InAl2As3 (space group Pmn21), (100) surface, 12.3 Å film by HSE06 hybrid DFT => surface energy per unit area 0.7 J/m2
Y2Al3Si2 (space group C2/m), (100) slab, t_film = 5.0 Å by HISS (remark: doubtful: it includes the strain energy of another functional's geometry) => surface energy per unit area 1.3 J/m2